DFT results

* SO3 (P21/c), +2% biaxial strain in the (010) plane: r2SCAN+D3(BJ) calculated smallest direct gap 6.281 eV
* LiSnNO (R3m), on the lattice of LiGeNO: SCAN+rVV10 calculated smallest direct gap 1.870 eV
* InPO$_{4}$ (I4$_{1}$/amd), on the lattice of LuPO4: hybrid DFT (HSE06) calculated smallest direct gap 4.706 eV
* B$_{4}$P$_{3}$Sb (Amm2), -0.75% uniaxial strain along [001]: DFT (r2SCAN) calculated smallest direct gap 0.700 eV
* Ga$_{2}$Al$_{3}$P$_{3}$As$_{2}$ (Imm2), at 3 GPa: DFT-LDA calculated smallest direct gap 1.397 eV
* InAlSb$_{2}$ (R3m): RS-DDH calculated smallest direct gap 0.862 eV
* Bi2S3 (R-3c), +1.6% uniaxial strain along [0001]: rSCAN calculated smallest direct gap 1.451 eV [experiment: Bi2S3 (Pnma): smallest direct gap 1.7 eV (electrodeposited film)]
* CsPdBr$_{3}$ (C2/m), +4.5% biaxial strain in the (100) plane: M06-SX calculated smallest direct gap 3.166 eV
* Bi$_{2}$Se$_{2}$IBr (Pm), +2.4% uniaxial strain along [001]: r2SCAN+D4 calculated smallest direct gap 1.778 eV
* LiAgGa2Se3Te (P1), on the lattice of LiAgAl2Se3Te: PBE0 calculated smallest direct gap 2.817 eV
* Na$_{7}$NbO$_{6}$ (R3): DD-RSH-CAM calculated smallest direct gap 6.387 eV
* BaZnOSe (P6$_{3}$mc), on the lattice of BaZnOS: GW (G0W0 from HSE06) calculated smallest direct gap 4.073 eV